First-principles data

amorphous indium gallium zinc oxide with an atomic ratio of In:Ga:Zn = 2:2:1, O atom (bonded to 3 In and 1 Ga; 2.94 Å from the defect) at interstitial H (charge +1; as a hydroxyl; nearest metals Ga at 2.3 Å, Ga at 2.5 Å, Ga at 2.5 Å, In at 2.6 Å and Zn at 3.0 Å) | LAK on r2SCAN geometries (remark: such values missed their lab check; a learned potential made the glass) | ¹⁷O QCC (C_Q): 2.43 MHz